Calculated properties

Crystal, Space group, Functional, Result
FeRh2Cu2, R-3m, r²SCAN, mean atoms-in-molecules (AIM) basin volume for Fe 10.2 Å3; mean atoms-in-molecules (AIM) basin volume for Rh 15.7 Å3; mean atoms-in-molecules (AIM) basin volume for Cu 11.1 Å3
PtAuSb, C2/m, r²SCAN, mean atoms-in-molecules (AIM) basin volume for Pt 19.6 Å3; mean atoms-in-molecules (AIM) basin volume for Au 21.1 Å3; mean atoms-in-molecules (AIM) basin volume for Sb 19.6 Å3
SrPdGa2Si, Imm2, r²SCAN, mean atoms-in-molecules (AIM) basin volume for Sr 18.0 Å3; mean atoms-in-molecules (AIM) basin volume for Pd 21.8 Å3; mean atoms-in-molecules (AIM) basin volume for Ga 18.4 Å3; mean atoms-in-molecules (AIM) basin volume for Si 20.3 Å3
K3Zn(NO3)Cl4, Pnma, r²SCAN, mean atoms-in-molecules (AIM) basin volume for K 20.9 Å3; mean atoms-in-molecules (AIM) basin volume for Zn 12.3 Å3; mean atoms-in-molecules (AIM) basin volume for N 5.8 Å3; mean atoms-in-molecules (AIM) basin volume for Cl 35.0 Å3; mean atoms-in-molecules (AIM) basin volume for O 15.8 Å3
Tc2P3, C2/m, r²SCAN, mean atoms-in-molecules (AIM) basin volume for Tc 13.7 Å3; mean atoms-in-molecules (AIM) basin volume for P 14.8 Å3
AsS2, P2_1, r2SCAN+rVV10, mean atoms-in-molecules (AIM) basin volume for As 18.9 Å3; mean atoms-in-molecules (AIM) basin volume for S 24.6 Å3
RbHoSiSe4, P2_1/m, r2SCAN+rVV10, mean atoms-in-molecules (AIM) basin volume for Rb 28.5 Å3; mean atoms-in-molecules (AIM) basin volume for Ho 16.4 Å3; mean atoms-in-molecules (AIM) basin volume for Si 7.5 Å3; mean atoms-in-molecules (AIM) basin volume for Se 36.0 Å3
Nb2VFe3, R-3m, r²SCAN, mean atoms-in-molecules (AIM) basin volume for Nb 15.5 Å3; mean atoms-in-molecules (AIM) basin volume for V 11.4 Å3; mean atoms-in-molecules (AIM) basin volume for Fe 13.6 Å3